Computed values

| Crystal | Symmetry | System | Functional | Remark | Result | measured |
|---|---|---|---|---|---|---|
| Bi₂STe₂ | R3̄m | 2D slab, 1 layer thick | PBE+D3(BJ) | - | ionization energy 5.38 eV | - |
| S₂Se₂SiSn | - | 2D slab | DFT (r2SCAN) | - | average electron effective mass 0.21 m₀ | - |
| LiYAlSi2 | Imm2 | (100) surface, 6.0 Å film | DFT (PBE) | - | surface energy 1.05 J/m² | - |
| Pt | Fm-3m | (001) surface, 7.9 Å film | PBE+SOC | - | E_vac − E_F 5.56 eV | Pt (Fm-3m): work function = 5.6 eV (approximate value) |
| lithium copper chloride (Li₅CuCl₆) | P3m1 | Cd incorporated on the Li sublattice (Cd_{Li}) (site 2 of 5), 1 out of 15 | DFT-LDA | doubtful | total spin magnetic moment of the cell 0.000 μB; maximum local spin moment 0.000 μB | - |
| rock-salt NaF | Fm-3m | (110) surface, 11.3 Å film | RPBE | - | surface energy 0.60 J/m² | - |
| rock-salt KCl | Fm-3m | (001) surface, 18.7 Å film | DFT (PBEsol) | - | average nearest-neighbour interatomic distance 3.104 angstrom; separation of the film's two opposite outermost atomic planes 15.62 angstrom; shortest interatomic distance d_min 3.090 angstrom | - |
| titanium molybdenum carbide (TiMoC) | P3m1 | - | PET-OMat-S (machine-learned potential) | - | heat of formation -0.52 eV atom⁻¹ | - |
| gallium aluminum selenide (GaAlSe₃) | Cm | (010) slab, 3.8 Å thick film | HSE06@PBE | - | calculated VBM–CBM gap 1.81 eV | - |
| MgNP₃Si₂Zn | P1 | - | hybrid DFT (HSE06) | - | calculated VBM–CBM gap 2.27 eV | - |
| magnesium indium aluminum silicide (MgInAl₂Si₂) | Pmn2₁ | (100) slab, 4.0 Å thick film | DFT-LDA | - | average nearest-neighbour interatomic distance 2.524 angstrom; separation of the film's two opposite outermost atomic planes 3.526 angstrom; shortest interatomic distance d_min 2.423 angstrom | - |
| gallium aluminum indium oxide (GaAl₂InO₆) | Pm | - | DFT (PBEsol) | - | heat of formation -2.41 eV atom⁻¹ | - |